Computed values

Compound  Space group  System  Functional  Remark  Formation energy with Fermi level at valence band top (charge +1) [eV]  Formation energy with Fermi level at valence band top (charge 0) [eV]  Formation energy with Fermi level at valence band top (charge -1) [eV]  Formation energy with Fermi level in mid gap [eV]
ZnInGaO₄  R3m, no. 160  Ba(In) center, dopant-favourable growth limit, (Δμ_Ba, Δμ_In) = (-5.24, -2.98) eV with respect to the elements  r2SCAN with HSE06 band edges  not checked against measurements  4.62  3.86  4.60  3.09